Simulation summary

A missing silicon atom (v_Si) in orthorhombic BaSi2 [Pnma, #62] (multiplicity 4, Wyckoff letter c, fractional position 0.41, 0.25, 0.59) was studied in r2SCAN with HSE06 band edges, where its emission width at 300 K (electron capture at charge +1) equals 0.25 eV.

The (111) face of PbFCl-type FNdSe (Nd-terminated, with Se beneath, from the bulk band edges) was studied in HSE06 hybrid DFT (remark: 4f levels left out), where its ionization energy equals 4.7 eV.

Within r2SCAN meta-GGA, a random solid solution of La1.792In0.208O3 [Ia-3, #206] is found to have a mixing energy of 32.3 meV/atom, an interaction parameter of 0.866 eV per shared site, a density of 5.97 g/cm³ and a volume above Vegard's law of 0.2 %.

Within HSE06 hybrid DFT, Sn on Ga's site next to Zn on Ga's site in beta-Ga2O3 [C2/m] is found to have a binding energy (positive if they attract) (Sn_Ga(+1) + Zn_Ga(+1) → Sn_Ga–Zn_Ga(+2)) of -0.29 eV, a binding energy (positive if they attract) (Sn_Ga(+1) + Zn_Ga(0) → Sn_Ga–Zn_Ga(+1)) of 0.05 eV and a binding energy (positive if they attract) (Sn_Ga(+1) + Zn_Ga(-1) → Sn_Ga–Zn_Ga(0)) of 0.48 eV.

Within r2SCAN+rVV10 with HSE06 band edges, an oxygen substitutional on nitrogen (O_N) in C9H5N3 [P2_1/c, #14] (4e (0.27, 0.08, 0.11)) (remark: further charges may be stable) is found to have a zero phonon line (electron capture at charge +1) of 1.88 eV, a relaxation energy (electron capture at charge +1) of 0.25 eV, a mean phonon energy (electron capture at charge +1) of 154 meV, a classical barrier to nonradiative capture (electron capture at charge +1) of 2.60 eV, an emission peak if radiative (electron capture at charge +1) of 1.63 eV and an emission width at 300 K (electron capture at charge +1) of 0.47 eV.

Within PBE0, the tantalum–yttrium complex (Ta_Hf–Y_Zr) in ordered Hf0.5Zr0.5O2 [Pc, #7] (alloy in an ordered configuration) (remark: some electrons of Ta_Hf–Y_Zr(-4) may be the host's own; some electrons of Ta_Hf–Y_Zr(-5) may be the host's own; Ta_Hf–Y_Zr(-5) may not be converged) is found to have a transition level above valence band (-4/-5) of 5.91 eV.

The (011) face of KHg2-type Al2Sr (Sr-terminated, with Al beneath) was studied in r2SCAN meta-GGA, where its surface energy equals 0.7 J/m2.

Li on Zn's site in Zn2SeS [R3m] (site 3a at 0 0 0.49, in the growth that favours it most) was studied in r2SCAN with HSE06 band edges, where its formation energy with Fermi level in mid gap equals -0.22 eV.

The (101) face of strontium gold germanide SrAu2Ge2 [I4/mmm, #139] (terminated by half a layer of Sr, with Au beneath) was studied in r2SCAN meta-GGA, where its work function equals 3.2 eV.

The (0001) face of B82-AlZr2 (Zr-terminated, with ZrAl beneath and, on the other side, ZrAl-terminated, with Zr beneath) was studied in r2SCAN meta-GGA, where its mean surface energy equals 1.94 J/m² and its mean tensile surface stress averaged over directions equals 1.8 N/m.

The (10-10) face of C40 Si2V [P6_422, #181] (terminated by half a layer of V, with 2 Si beneath) was studied in r2SCAN meta-GGA, where its outer atoms move out from slab middle (V) equals -0.17 Å.

A neutral missing indium atom (v_In) in silver mercury indium telluride AgHg2InTe4 [I-42m, #121] (μ_In at the In-rich limit) was studied in r2SCAN+rVV10, where its unrelaxed formation energy equals 3.36 eV.

Within HSE06 hybrid DFT, the (101) surface of SrCu2O3 [Cmmm] (ending in SrCu2O3 over SrCu2O3, from the bulk band edges) is found to have an ionization energy of 4.8 eV.

A native oxygen interstitial (O_i) in lithium hafnium oxide Li2HfO3 [C2/c, #15] was studied in HSE06 hybrid DFT, where its transition level above valence band (+1/0) equals 0.44 eV, its transition level below conduction band (+1/0) equals 5.58 eV, its transition level above valence band (0/-1) equals 3.19 eV, its transition level below conduction band (0/-1) equals 2.83 eV, its transition level above valence band (-1/-2) equals 3.37 eV and its transition level below conduction band (-1/-2) equals 2.65 eV.

A self-trapped hole (STH) in CuGaO3SSr2 [P4/nmm, #129] was studied in r2SCAN meta-GGA (remark: no self-trapped carrier was found), where its trapping energy equals 0.00 eV.

Interstitial H in chalcopyrite CdGeAs2 [I-42d] was studied in DD-RSH-CAM, where its transition level above valence band (+1/0) equals 0.59 eV and its transition level below conduction band (+1/0) equals 0.00 eV.

A nitrogen substitutional on sulfur (N_S) in copper zinc tin sulfide Cu2ZnSnS4 [Pmn2_1, #31] (Wyckoff position 2a (0, 0.67, 0.38)) was studied in HSE06 hybrid DFT (remark: further charges may be stable), where its transition level above valence band (0/-1) equals 0.55 eV and its transition level below conduction band (0/-1) equals 0.67 eV.

Within HSE06 hybrid DFT, the (100) face of H10N4NiO8S2 [P-1, #2] (terminated by O (out of SO2), with H, SO (out of SO2) and O beneath, from the bulk band edges) is found to have an electron affinity of 3.2 eV.

Within r2SCAN+rVV10 with HSE06 band edges, Sb on Ge's site in Ag2GeTeS2 [Imm2] is found to have a unpaired electrons (charge +1) of 0.00, a unpaired electrons (charge 0) of 1 and a unpaired electrons (charge -1) of 0.00.

Within HSE06 hybrid DFT, substitutional phosphorus (P_C) in C [Fd-3m, #227] is found to have an emission width at 300 K (hole capture at charge 0) of 0.24 eV.

The fluorine–oxygen complex (F_i–O_i) in 4H-CSi was studied in HSE06 hybrid DFT, where its binding energy (positive if they attract) (F_i(+1) + O_i(0) → F_i–O_i(+1)) equals 1.56 eV and its binding energy (positive if they attract) (F_i(-1) + O_i(0) → F_i–O_i(-1)) equals 1.23 eV.

Within r2SCAN meta-GGA, the manganese–tin anti-site defect pair in La-Mn-Sn compound La3Mn4Sn4 [Immm, #71] (charge: 0) is found to have an energy to exchange two nearby atoms of 1.63 eV.

Interstitial hydrogen (H_i) in Os-Ga compound OsGa3 [P4_2/mnm, #136] (growth conditions most conducive to defect formation) was studied in r2SCAN with HSE06 band edges, where its formation energy with Fermi level in mid gap equals 1.06 eV.

Within r2SCAN+rVV10 on a learned potential's paths, v_Cd migration in zinc-blende CdTe [F-43m, #216] (ion charge: 2, path: the easiest) is found to have a migration barrier of 0.97 eV.

The (0001) face of Fe-Ga compound Fe2Ga3 [P-3m1, #164] (Ga-terminated, with Fe beneath) was studied in r2SCAN meta-GGA, where its outer atoms move out from slab middle (Ga) equals 0.06 Å.

Within r2SCAN meta-GGA, a random solid solution of Sc0.25Y0.75B12 [Fm-3m, #225] is found to have a formation energy of -0.3 eV/atom.

Within DD-RSH-CAM, a missing oxygen atom (v_O) in bismuth tantalum oxide Bi7Ta3O18 [C2/m, #12] (8j, frac. coords. 0.19 0.2 0.92) (remark: further charges may be stable; The perfect crystal gains by a distortion that a defect or a carrier set off in another calculation, so it is probably unstable at 0 K, and these numbers are for the undistorted form) is found to have a transition level above valence band (+2/0) of 3.04 eV and a transition level below conduction band (+2/0) of 1.15 eV.

Within r2SCAN meta-GGA, the cobalt tantalum sulfide Co2Ta9S6 [P-62m, #189] is found to have a volume of 18 Å³/atom.

Within r2SCAN with HSE06 band edges, a missing oxygen atom (Va_O) in zinc vanadium oxide Zn4V2O9 [P2_1, #4] (Wyckoff position 2a (0.01, 0.18, 0.08)) (remark: further charges may be stable) is found to have a transition level above valence band (+2/+1) of 2.56 eV and a transition level below conduction band (+2/+1) of 1.43 eV.

Interstitial hydrogen (H_i) in leiteite As2O4Zn was studied in HSE06 hybrid DFT (remark: further charges may be stable), where its transition level above valence band (+1/-1) equals 3.49 eV and its transition level below conduction band (+1/-1) equals 1.35 eV.

Within r2SCAN with HSE06 band edges, F on O's site in TiGeO4 [P21/c] (site 4e at 0.16 0.19 0.36) (remark: further charges may be stable) is found to have a transition level above valence band (+1/0) of 2.92 eV and a transition level below conduction band (+1/0) of 0.30 eV.

Within r2SCAN+U, the (110) face of F2FeO2Sb [C2/c, #15] (terminated by half a layer of F, with half a layer of Fe, F, half a layer of F and SbO beneath, from the bulk band edges) is found to have an electron affinity of 5.5 eV.